Calculated properties

formula & symmetry & system & method & remark & result \\
\hline
AlYZn$_{4}$ & P6/mmm, No. 191 & - & r²SCAN & - & crystal density 6.044 g cm⁻³; mean nearest-neighbour distance 2.617 Å; lattice parameter a 4.230 Å; unit-cell edge length c 6.690 Å; average Al-site bond length (14 nearest neighbors) 2.902 Å \\
CsRbThSrS4 & P2/m & - & r2SCAN+SOC & - & electron band mass 0.68 m₀ \\
CoMn8 & I4/mmm & - & PBEsol & not the ground state; doubtful & compression modulus 310 GPa \\
Y3O & P6322 & on the lattice of Sc3O & r2SCAN+rVV10 & - & DOS within ~0.2 eV of E$_{F}$ 0.988 states/eV per atom \\
BaMgSn & P4/nmm & - & optB88-vdW & - & DOS within ~0.2 eV of E$_{F}$ 0.155 states/eV per atom \\
Mg$_{2}$STe & R3m, No. 160 & biaxially strained by +4.5% in the (0001) plane & PBEsol & - & strain energy 25.17 meV/atom; average in-plane stress (tensile positive) 3.117 GPa \\
Bi2Sb4O8S & P-1 & - & PBEsol & - & ΔH$_{f}$ -1.17 eV per atom \\
CsNaGe$_{2}$F$_{6}$ & Pm, No. 6 & - & HSE06 & without LO-TO splitting & highest Γ-point phonon frequency 568 cm^-1 \\
MoSSe & Cm & - & r2SCAN+rVV10 & - & average distance between S and its 3 nearest neighbours 2.407 Å \\
Zr2CO & R3m & - & PBEsol & - & Debye temperature from elastic constants 591.8 K \\
CdGeTeO6 & P312 & - & PBEsol & without LO-TO splitting & highest Γ-point phonon frequency 684 cm^-1 \\
MgAl2Se4 & I-42m & - & LDA & doubtful: it includes the strain energy of another functional's geometry & ΔH$_{f}$ -0.94 eV per atom \\